Task: estimate the r2SCAN+rVV10 result for Dy2GaSn (P21/m).
Answer: shear modulus of elasticity 50 GPa and Young's modulus 123 GPa